According to r2SCAN+rVV10, P213 CoSi(100) on Pm-3m Ca3PN(100) has a shortest interatomic distance across the interface of 1.77 Å and an interface dipole (ID) of 2.17 eV.

According to r2SCAN+rVV10, a Pd2Ge(10-10) [P-62m]/SrZrN2(10-14) [R-3m] junction has a shortest interatomic distance across the interface of 1.96 Å and an interface dipole (ID) of 2.40 eV.

According to r2SCAN+rVV10, a Ta(110) [Im-3m]/Gd2O3(110) [Ia-3] junction has a shortest interatomic distance across the interface of 1.99 Å and an interface dipole (ID) of 3.36 eV.

According to r2SCAN+rVV10, a Hf2S(0001) [P6_3/mmc]/Nb2O5(100) [C2/c] junction has a shortest interatomic distance across the interface of 1.98 Å and an interface dipole (ID) of -0.75 eV.